Calculated properties

| Formula | Space group | Case | Method | Remark | Result | lab value |
|---|---|---|---|---|---|---|
| Pb₂FeTaO₆ | No. 87 | - | DFT-PBEsol | not the ground state; doubtful: the gap is so narrow that the bands may be inverted | direction-averaged hole mass mh (harmonic mean) 0.786 m0 | - |
| Y₃ScIr₄ | No. 123 | neutral vacancy on the Sc sublattice (V_Sc), calculated in a cell of 32 atoms | HSE12s | doubtful | electronic DOS in a window of about ±0.4 eV centered on the Fermi energy 0.296 states/eV per atom | - |
| RuRhCo | No. 107 | neutral vacancy on the Ru sublattice (V_Ru), calculated in a cell of 27 atoms | DFT-r2SCAN | - | electronic DOS in a window of about ±0.4 eV centered on the Fermi energy 1.140 states/eV per atom; DOS spin polarization near EF -7.80 %; largest local magnetic moment (spin contribution) 2.079 μB | - |
| Ti₂Pt₂In | No. 127 | - | PET-MAD-S 1.6 (machine-learned potential) | - | polycrystalline shear modulus in the Voigt-Reuss-Hill approximation 51.39 GPa; E_VRH 138.0 GPa; c11 216.1 GPa; c12 127.0 GPa; c13 123.3 GPa; c33 159.7 GPa | - |
| tetragonal ZrO₂ | - | Ba atom occupying a Zr lattice site (Ba_Zr), 1/16 substitution | DFT-HSE06 | - | calculated maximum bandgap in the neighbourhood of the Fermi energy 5.449 eV; calculated E_LUMO − E_HOMO 5.449 eV | undoped ZrO2 (tetragonal, P42/nmc): band gap = 5.8 eV |
| titanite-type CaGe₂O₅ | No. 15 | In atom occupying a Ge lattice site (In_Ge) (4-fold site), 1/8 substitution | DFT-PBEsol | - | total spin moment ms of the cell 1 μB; largest local magnetic moment (spin contribution) 0.232 μB | - |
| HfZr3Bi4 | Pmmn | neutral Zr-on-Hf antisite, 32-atom cell, from the pure elements | PET-MAD-S 1.6 (machine-learned potential) | - | defect formation energy -0.38 eV | - |
| Sr₃NiAl₃Ge₂ | No. 189 | - | LDA (VWN) | - | electronic DOS in a window of about ±0.4 eV centered on the Fermi energy 0.478 states/eV per atom | - |
| Ti₆Ga₂N | No. 123 | neutral B in an interstitial position (Bᵢ), pure-element reservoirs, 36-atom supercell | DFT-PBEsol | doubtful: the cell's symmetry or starting geometry may have kept it from a lower structure | defect formation energy 0.55 eV | - |
| Zr₂Sn₂S₃Se₅ | No. 156 | neutral antisite Sn on the Se sublattice (Sn_Se) (site 5 of 5), calculated in a cell of 36 atoms | AK13 | doubtful | total spin moment ms of the cell 3.942 μB | - |
| rock-salt GaTe | Fm-3m | S substituting for Te, 1 in 27 | DFT-PBEsol | doubtful | electronic DOS in a window of about ±0.4 eV centered on the Fermi energy 0.447 states/eV per atom | - |
| Pt3Ni4Al7 | P4/mmm | Ga substituting for Al (site 4 of 4), 14.3% Ga | PBEsol+DMFT | - | largest lasting magnetic moment of any d shell in the paramagnetic regime 0.043 μB; largest instantaneous d-shell moment m_inst 0.931 μB | - |
| WReSSe₃ | No. 31 | - | rVV10 | without LO-TO splitting | highest optical phonon frequency at Γ 353 1/cm | - |
| La₂YIrO₇ | No. 40 | - | r2SCAN+rVV10 | - | magnetization M 0.18 μ_B/atom | - |
| Hf₂Ni₂Au | No. 127 | - | PBEsol+DMFT | - | largest lasting magnetic moment of any d shell in the paramagnetic regime 0.027 μB; largest instantaneous d-shell moment m_inst 1.028 μB; QP mass enhancement 1.072 | - |
| CoNiGe | - | (10-10) film, about 11 Å thick (on the ordered crystal's own axes), with Ir for the outermost Co | DFT-PBEsol | - | average nearest-neighbour interatomic distance 2.383 Å; distance between the outermost atomic planes 9.989 Å; nearest-neighbor distance between a substituted site and the rest of the film 2.445 Å | - |